Calculated properties

crystal, space group, case, functional, remark, result
ZrWMo₄N₆, "P3m1, No. 156", [11̄00] axis strained uniaxially by -3%, CHGNet 0.3.0 (machine-learned potential), -, volume 10.5 Å3/atom
HfZrTiSe6, P3m1, -, PBE+D3(BJ), -, volume 22.9 Å3/atom
PbZnS₂, "P3m1, No. 156", -, PET-MAD-S 1.6 (machine-learned potential), doubtful: it relaxed to a cell whose proportions differ from the given one's by over 8%; without LO-TO splitting, highest optical phonon frequency at Γ 305 cm^-1
SrVS3, P63/mmc, on the lattice of BaVS3, r2SCAN+rVV10, -, theoretical E_gap 0.00 eV
TaNbP2, Imm2, "+3% biaxial strain in the (001) plane, other dimensions held", DFT (PBEsol), -, energy difference ΔE with respect to the unstrained lattice 42.39 meV atom⁻¹; mean biaxial stress (tension positive) 13.91 GPa
B3NP2, Imm2, -, GW (G0W0 from PBE), -, theoretical minimum direct band gap 1.896 eV
Pt₇Si₄, "P6̄m2, No. 187", -, MACE-MPA-0 (machine-learned potential), without LO-TO splitting, highest optical phonon frequency at Γ 394 cm^-1
Mo3ReS8, Pmm2, -2% biaxial strain in the (010) plane, GFN1-xTB (tight binding), doubtful: it relaxed to a cell whose proportions differ from the given one's by over 8%, density of states within about 0.4 eV of the Fermi energy 0.257 states/eV per atom; energy difference ΔE with respect to the unstrained lattice 8.235 meV atom⁻¹; mean biaxial stress (tension positive) -3.765 GPa
Pb₄C₃Ge, "P3m1, No. 156", -, rVV10, -, density of states within about 0.2 eV of the Fermi energy 0.317 states/eV per atom
Cu₂CdSiSe₄, "I4̄, No. 82", [001] axis strained uniaxially by +0.5%, PET-MAD-S 1.6 (machine-learned potential), -, volume 22.5 Å3/atom
CuSn₄AuBi₄, "C2, No. 5", +1.6% (001) biaxial strain, DFT (PBE), -, theoretical E_gap 0.00 eV
CSnO₄, "C2, No. 5", -, hybrid DFT (HSE06), -, theoretical minimum direct band gap 3.361 eV